Calculated properties

1. Ti diffusion along the Σ5 (001) twist grain boundary in fcc Rh: r²SCAN (remark: this method missed its lab check; may depend on the cell's width) activation energy difference relative to bulk diffusion, along the easiest direction -1.77 eV, activation energy in the easiest direction minus the bulk value, plus the segregation energy -1.93 eV
2. W self-diffusion along the coincidence interface of W(001) with TiN(001), periodic interface cell with 8:9 surface cells, 45° between the lattices, TiN strain -0.2% × -0.2%: RPBE (remark: the same calculation in r2SCAN missed its lab check; an idealized interface; may depend on the cell's width) activation energy difference relative to bulk diffusion, along the easiest direction -1.84 eV
3. grain-boundary diffusion of Co along the (10-12)[1-210] symmetric tilt boundary of hcp Ru: r²SCAN (remark: this method missed its lab check; may depend on the cell's width) activation energy difference relative to bulk diffusion, along the easiest direction -0.97 eV, activation energy in the easiest direction minus the bulk value, plus the segregation energy -1.52 eV